First-principles data

Calculations on tetragonal URh2Ge2 [I4/mmm] with DFT (PBEsol) yield a formation energy of -0.52 eV/atom.
Calculations on NiMoCl6 [R-3] with SOGGA yield a formation energy of -0.76 eV/atom.
Calculations on hexagonal LiVTe2 [P-6m2] with DFT-LDA (remark: doubtful: it includes the strain energy of another functional's geometry) yield a formation energy of -0.41 eV/atom.
With DFT (PBEsol), we obtain for monoclinic InAlPAs [Cm] a formation energy of -0.33 eV/atom.
With DFT (PBEsol), we obtain for hexagonal YFe2N6 [P6/mmm] (remark: doubtful) a formation energy of -0.22 eV/atom.
With DFT (PBEsol), we obtain for rhombohedral Sc3YSe3S3 [R3] a formation energy of -1.86 eV/atom.
With DFT (PBEsol), we obtain for rhombohedral ordered In0.375Ga0.625As [R3m] (R3m configuration, 12% heteroatomic pairs) a formation energy of -0.24 eV/atom.
With DFT (PBEsol), we obtain for TaHf2S2Se4 [Cm] (remark: doubtful: it includes the strain energy of another functional's geometry) a formation energy of -1.27 eV/atom.
Calculations on hexagonal Zr6NiIn2 [P-62m] with DFT (PBEsol) yield a formation energy of -0.30 eV/atom.
Calculations on hexagonal TaRu2 [P6_422] with LAK yield a formation energy of -0.09 eV/atom.
Calculations on tetragonal CaPd2Sn2 [I4/mmm] with HSE06 hybrid DFT (remark: doubtful: it includes the strain energy of another functional's geometry) yield a formation energy of -0.74 eV/atom.
With r²SCAN+SOC, we obtain for Ta6IrRh [Pm-3] a formation energy of -0.46 eV/atom.
Calculations on Zr2SSe3 [P-1] with vdW-DF2 (remark: doubtful: it includes the strain energy of another functional's geometry) yield a formation energy of -1.52 eV/atom.
With MACE-MPA-0 (machine-learned potential), we obtain for LaZrCo2Ge2 [P-3m1] a formation energy of -0.66 eV/atom.
Calculations on Ag2SnS2Te [Imm2] with r2SCAN meta-GGA yield a formation energy of -0.27 eV/atom.
Calculations on orthorhombic SrMgS2 [Pmmn] with r2SCAN meta-GGA yield a formation energy of -1.99 eV/atom.
Calculations on orthorhombic CuInSnSe4 [Imma] with MS2 yield a formation energy of -0.39 eV/atom.
Calculations on Ta2Re2S6TeSe [Cm] with r²SCAN+D3(BJ) yield a formation energy of -0.83 eV/atom.
With DFT-LDA, we obtain for cubic Pd2Si [Fm-3m] a formation energy of -0.64 eV/atom. Measurements on Pd2Si (P-62m) find a formation enthalpy of -240 kJ/mol, or -0.828 eV/atom (298 K).
With DFT (PBEsol), we obtain for monoclinic Zn8SeS3Te4 [C2] a formation energy of -0.56 eV/atom.
With r2SCAN meta-GGA, we obtain for hexagonal Ni3AuAl2 [P6/mmm] a formation energy of -0.22 eV/atom.
With r2SCAN meta-GGA, we obtain for monoclinic CaNb2Se6 [C2/m] a formation energy of -1.01 eV/atom.
With MACE-MPA-0 (machine-learned potential), we obtain for monoclinic HfAu4Zn [C2/m] a formation energy of -0.38 eV/atom.
Calculations on orthorhombic NiCuAl2 [Cmme] with N12 yield a formation energy of -0.37 eV/atom.
With TM, we obtain for hexagonal Zr3PdNiCuAl3 [P-6] (remark: doubtful: it includes the strain energy of another functional's geometry) a formation energy of -0.60 eV/atom.
Calculations on AlGaIn6N6P2 [Cm] with SG4 (remark: doubtful: it includes the strain energy of another functional's geometry) yield a formation energy of -0.05 eV/atom.
Calculations on tetragonal Ag2CuIn2 [I4mm] with vdW-DF3-opt1 yield a formation energy of 0.07 eV/atom.
With DFT (PBEsol), we obtain for rhombohedral Ca2Ni3Ga [R-3m] a formation energy of -0.31 eV/atom.
Calculations on Fe5Ge3 [I4/mcm] with DFT (PBEsol) yield a formation energy of -0.11 eV/atom.
Calculations on tetragonal V2Cu3 [I4/mmm] with MS0 (remark: doubtful: it includes the strain energy of another functional's geometry) yield a formation energy of 0.05 eV/atom.
Calculations on hexagonal Ti4AlSiC2 [P-6m2] with rVV10 yield a formation energy of -0.72 eV/atom.
Calculations on monoclinic Cu2HgIn2Se5 [Cm] with PBEsol+D3(BJ) (remark: doubtful: it includes the strain energy of another functional's geometry) yield a formation energy of -0.28 eV/atom.